Relaxed structures from a DFT study of CH3 adsorbed on Ru(0001) precovered with 2.9 tmm per nm²

They can include metastable forms and reference structures, such as a clean host or a free molecule. Learned potentials proposed many of the starting structures, and made any amorphous part.

A slab (C13H21Ru64), relaxed in rev-vdW-DF2 with the first 32 atoms held:
98
Lattice="10.8425 0 0 -5.4212 9.3898 0 0 0 22.5" pbc="T T F"
Ru 0 1.565 6
Ru 2.711 1.565 6
Ru 5.421 1.565 6
Ru 8.132 1.565 6
Ru -1.355 3.912 6
Ru 1.355 3.912 6
Ru 4.066 3.912 6
Ru 6.777 3.912 6
Ru -2.711 6.26 6
Ru 0 6.26 6
Ru 2.711 6.26 6
Ru 5.421 6.26 6
Ru -4.066 8.607 6
Ru -1.355 8.607 6
Ru 1.355 8.607 6
Ru 4.066 8.607 6
Ru 1.355 0.783 8.138
Ru 4.066 0.783 8.138
Ru 6.777 0.783 8.138
Ru 9.487 0.783 8.138
Ru 0 3.13 8.138
Ru 2.711 3.13 8.138
Ru 5.421 3.13 8.138
Ru 8.132 3.13 8.138
Ru -1.355 5.477 8.138
Ru 1.355 5.477 8.138
Ru 4.066 5.477 8.138
Ru 6.777 5.477 8.138
Ru -2.711 7.825 8.138
Ru 0 7.825 8.138
Ru 2.711 7.825 8.138
Ru 5.421 7.825 8.138
Ru 2.714 6.269 10.245
Ru 0.007 1.557 10.264
Ru 2.72 1.571 10.271
Ru 5.416 1.556 10.283
Ru 8.134 1.564 10.256
Ru -1.353 3.903 10.268
Ru 1.368 3.902 10.256
Ru 4.054 3.912 10.259
Ru 6.789 3.903 10.268
Ru -2.701 6.256 10.271
Ru 0.003 6.257 10.267
Ru 5.435 6.267 10.269
Ru -4.054 8.612 10.252
Ru -1.36 8.615 10.267
Ru 1.359 8.614 10.264
Ru 4.066 8.612 10.268
Ru -0.008 3.191 12.329
Ru 5.387 3.165 12.313
Ru -1.359 5.441 12.319
Ru 1.393 5.549 12.34
Ru 4.123 5.499 12.309
Ru 6.748 5.46 12.314
Ru 0.002 7.827 12.293
Ru 2.74 7.818 12.3
Ru 5.41 7.842 12.299
Ru 1.34 0.746 12.354
Ru 4.054 0.764 12.381
Ru 6.761 0.754 12.36
Ru 9.488 0.787 12.361
Ru 8.108 3.118 12.383
Ru 2.686 3.167 12.388
Ru -2.704 7.765 12.36
C 5.388 4.833 14.041
C -0.034 4.152 14.29
C 1.347 0.2 14.448
H 5.276 3.791 14.433
C 1.337 4.647 14.428
C 3.852 0.44 14.518
C 6.844 0.723 14.515
C 9.327 0.807 14.521
C 8.061 1.485 14.506
C 7.96 2.931 14.538
C 2.391 3.632 14.502
H -0.8 4.933 14.513
H 6.345 5.234 14.46
H 4.576 5.434 14.512
C 1.563 6.058 14.498
C -2.619 7.572 14.524
C -2.753 9.001 14.488
H -4.861 8.874 14.725
H 2.541 6.417 14.836
H 0.725 6.679 14.837
H 5.997 1.272 14.923
H -0.693 1.379 14.947
H -0.248 3.262 14.899
H 6.999 3.267 14.928
H -3.478 7.02 14.918
H -1.658 7.187 14.885
H 1.507 9.089 14.903
H 3.865 9.169 14.904
H -0.71 9.281 14.907
H 1.237 1.139 15.001
H 3.736 1.425 14.982
H 2.032 2.705 14.961
H 8.777 3.446 15.04
H 3.305 3.967 15

A slab (C13H21Ru64), relaxed in rev-vdW-DF2 with the first 32 atoms held:
98
Lattice="10.8425 0 0 -5.4212 9.3898 0 0 0 22.5" pbc="T T F"
Ru 0 1.565 6
Ru 2.711 1.565 6
Ru 5.421 1.565 6
Ru 8.132 1.565 6
Ru -1.355 3.912 6
Ru 1.355 3.912 6
Ru 4.066 3.912 6
Ru 6.777 3.912 6
Ru -2.711 6.26 6
Ru 0 6.26 6
Ru 2.711 6.26 6
Ru 5.421 6.26 6
Ru -4.066 8.607 6
Ru -1.355 8.607 6
Ru 1.355 8.607 6
Ru 4.066 8.607 6
Ru 1.355 0.783 8.138
Ru 4.066 0.783 8.138
Ru 6.777 0.783 8.138
Ru 9.487 0.783 8.138
Ru 0 3.13 8.138
Ru 2.711 3.13 8.138
Ru 5.421 3.13 8.138
Ru 8.132 3.13 8.138
Ru -1.355 5.477 8.138
Ru 1.355 5.477 8.138
Ru 4.066 5.477 8.138
Ru 6.777 5.477 8.138
Ru -2.711 7.825 8.138
Ru 0 7.825 8.138
Ru 2.711 7.825 8.138
Ru 5.421 7.825 8.138
Ru 8.135 1.555 10.248
Ru 4.071 8.597 10.249
Ru 0.001 1.575 10.26
Ru 2.714 1.571 10.267
Ru 5.416 1.559 10.261
Ru -1.339 3.911 10.254
Ru 1.353 3.91 10.271
Ru 4.058 3.914 10.264
Ru 6.774 3.912 10.265
Ru -2.7 6.256 10.267
Ru 0.009 6.255 10.271
Ru 2.707 6.252 10.262
Ru 5.426 6.257 10.284
Ru -4.057 8.6 10.268
Ru -1.349 8.602 10.254
Ru 1.346 8.597 10.272
Ru 9.499 0.727 12.305
Ru 1.342 0.803 12.293
Ru 6.776 0.771 12.291
Ru 5.412 3.124 12.293
Ru 8.076 3.058 12.329
Ru -1.417 5.443 12.339
Ru 6.803 5.49 12.32
Ru 2.733 7.856 12.323
Ru 5.4 7.852 12.328
Ru 4.069 0.8 12.354
Ru -0.053 3.099 12.384
Ru 2.704 3.129 12.37
Ru 1.363 5.506 12.377
Ru 4.105 5.483 12.357
Ru -2.738 7.849 12.36
Ru -0.02 7.809 12.372
C 4.101 8.695 14.082
C -2.303 4.942 14.285
C 8.756 3.493 14.416
C 4.081 0.696 14.508
C 7.612 2.63 14.464
C -0.699 3.016 14.485
C 2.803 3.375 14.512
C 2.901 4.811 14.497
H 7.476 5.222 14.492
C 4.221 5.395 14.513
C 1.72 5.638 14.509
C -0.241 7.867 14.531
C -2.786 8.088 14.508
H 3.217 8.152 14.495
H 5.011 8.162 14.461
C -1.448 8.653 14.499
H 9.527 0.295 14.579
H 7.747 1.596 14.802
H 6.666 3.076 14.794
H 1.899 6.663 14.843
H -3.551 8.81 14.825
H 5.017 1.098 14.918
H 3.193 1.174 14.914
H -0.584 2.023 14.935
H 3.718 2.924 14.895
H 5.011 4.716 14.859
H -1.661 5.564 14.926
H -0.343 6.861 14.933
H 1.898 2.95 14.96
H -0.038 3.727 14.993
H 0.85 5.202 15.008
H 4.303 6.382 14.971
H -2.911 7.129 15.012
H 0.621 8.4 14.952

A slab (C13H21Ru64), relaxed in rev-vdW-DF2 with the first 32 atoms held:
98
Lattice="10.8425 0 0 -5.4212 9.3898 0 0 0 22.5" pbc="T T F"
Ru 0 1.565 6
Ru 2.711 1.565 6
Ru 5.421 1.565 6
Ru 8.132 1.565 6
Ru -1.355 3.912 6
Ru 1.355 3.912 6
Ru 4.066 3.912 6
Ru 6.777 3.912 6
Ru -2.711 6.26 6
Ru 0 6.26 6
Ru 2.711 6.26 6
Ru 5.421 6.26 6
Ru -4.066 8.607 6
Ru -1.355 8.607 6
Ru 1.355 8.607 6
Ru 4.066 8.607 6
Ru 1.355 0.783 8.138
Ru 4.066 0.783 8.138
Ru 6.777 0.783 8.138
Ru 9.487 0.783 8.138
Ru 0 3.13 8.138
Ru 2.711 3.13 8.138
Ru 5.421 3.13 8.138
Ru 8.132 3.13 8.138
Ru -1.355 5.477 8.138
Ru 1.355 5.477 8.138
Ru 4.066 5.477 8.138
Ru 6.777 5.477 8.138
Ru -2.711 7.825 8.138
Ru 0 7.825 8.138
Ru 2.711 7.825 8.138
Ru 5.421 7.825 8.138
Ru 0.01 1.556 10.257
Ru 2.705 1.565 10.284
Ru 5.427 1.563 10.258
Ru 8.123 1.573 10.258
Ru -1.35 3.899 10.276
Ru 1.357 3.897 10.255
Ru 4.071 3.899 10.28
Ru 6.777 3.9 10.275
Ru -2.706 6.26 10.262
Ru 0.009 6.263 10.259
Ru 2.712 6.258 10.26
Ru 5.422 6.25 10.266
Ru -4.058 8.611 10.255
Ru -1.345 8.601 10.266
Ru 1.353 8.605 10.271
Ru 4.06 8.61 10.256
Ru 4.052 0.757 12.313
Ru 9.491 0.806 12.288
Ru -1.342 5.468 12.294
Ru 1.394 5.507 12.343
Ru 4.076 5.467 12.293
Ru 6.802 5.498 12.326
Ru -2.749 7.762 12.325
Ru 2.707 7.833 12.297
Ru 5.339 7.806 12.342
Ru 1.339 0.721 12.386
Ru 6.803 0.759 12.356
Ru 0.003 3.142 12.366
Ru 2.715 3.116 12.375
Ru 5.413 3.108 12.367
Ru 8.154 3.146 12.364
Ru -0.049 7.822 12.36
C -3.601 7.048 14.237
H 6.823 6.012 14.4
C -4.649 8.068 14.411
C 1.161 0.093 14.493
C 7.087 0.891 14.487
C 6.906 2.326 14.486
C 5.576 2.873 14.508
C 2.634 3.226 14.539
C 8.058 3.177 14.52
C 0.148 3.56 14.485
C 1.492 4.091 14.483
C 1.687 5.519 14.484
C 4.829 7.643 14.489
C -0.435 7.882 14.471
H 8.085 0.567 14.819
H -0.598 4.297 14.805
H 2.684 5.846 14.803
H 4.654 6.609 14.806
H -0.909 6.954 14.826
H -1.058 8.729 14.81
H 2.154 0.234 14.945
H 4.818 2.167 14.863
H 8.938 2.692 14.936
H 3.515 3.72 14.941
H 7.9 4.188 14.914
H -2.725 7.145 14.889
H 0.55 7.96 14.948
H 4.085 8.351 14.869
H 6.289 0.342 14.986
H 0.411 0.715 15
H 2.465 2.231 14.956
H 0.04 2.607 15.015
H 5.494 3.861 14.98
H 0.892 6.09 14.958
